LaZn5 in Cmmm was studied in DFT-r2SCAN, where its L* value equals 88, its CIELAB a* (+ red, − green) equals -1, its CIELAB b* equals 3 and its C* equals 3. Within DFT-r2SCAN, Ag2CuGaSe4 in I-4 is found to have an electron occupation of the 4d subshell per silver atom of 9.7, a silver 4d band centre (filled states only, Fermi level at zero) of -3.72 eV, an electron occupation of the 3d subshell per copper atom of 9.6, a copper 3d band centre (filled states only, Fermi level at zero) of -2.41 eV, an electron occupation of the 4s subshell per gallium atom of 1.0 and a gallium 4s band centre (filled states only, Fermi level at zero) of -7.49 eV. Within r2SCAN+rVV10, Na3Sr3GaAs4 in P63mc is found to have an electron occupation of the 4s subshell per gallium atom of 1.1, a VBM-referenced center of mass of the occupied Ga 4s partial DOS of -6.98 eV, an electron occupation of the 4p subshell per gallium atom of 2.1, an electron occupation of the 4s subshell per arsenic atom of 1.7, a VBM-referenced center of mass of the occupied As 4s partial DOS of -9.80 eV and an electron occupation of the 4p subshell per arsenic atom of 4.6. Ba8RhCuAu2 in P2/m was studied in DFT-r2SCAN, where its heat of formation equals -0.34 eV per atom. Cu2Au2Bi in P4/mbm was studied in DFT-r2SCAN, where its energy width ΔE of the hyperbolic window equals 0.00 eV and its ⟨ε2^inter⟩ (800–2500 nm) equals 40. Within DFT-r2SCAN, Pd2Pt4Bi in C2/m is found to have an average partial charge on palladium by Bader partitioning of -0.07 e, an average partial charge on platinum by Bader partitioning of -0.18 e and an average partial charge on bismuth by Bader partitioning of 0.85 e. Cu4HfS4 in I-42m was studied in r2SCAN+SOC, where its valence-band spin-orbit splitting ΔSO equals 0.12 eV, its VB spin splitting equals 15 meV, its valence-band spin-splitting constant equals 0.20 eV Å and its conduction-band spin splitting equals 0.00 meV. Cu8SiSe6 in Pmn21 was studied in r2SCAN shifted to the HSE06 gap, where its n∞ equals 3.11, its high-frequency dielectric constant equals 9.70, its refractive index at 589 nm equals 3.49, its double refraction at long wavelengths equals 0.035, its optical anisotropy Δn (589 nm) equals 0.115 and its optical absorption edge at 1 μm⁻¹ (direct transitions only) equals 1.36 eV. quadruple perovskite YCu3Fe4O12 in Im-3 was studied in r2SCAN+U, where its stiffness coefficient c11 equals 344 GPa, its stiffness coefficient c12 equals 145 GPa and its stiffness coefficient c44 equals 104 GPa. Within DFT-r2SCAN, Ag2Au7Al2 in Imm2 is found to have a density of states at the Fermi level of 0.26 per eV per atom. Within DFT-r2SCAN, WMnRh6 in P4/mmm is found to have a N(EF) including spin-orbit coupling of 0.68 per eV per atom and an atomization energy per atom with SOC of 5.57 eV per atom. C10H14CrN2NaO8 in C2/c was studied in r2SCAN+rVV10, where its electron occupation of the 2p subshell per nitrogen atom equals 3.3, its VBM-referenced center of mass of the occupied N 2p partial DOS equals -5.33 eV, its electron occupation of the 1s subshell per hydrogen atom equals 0.7 and its VBM-referenced center of mass of the occupied H 1s partial DOS equals -5.72 eV.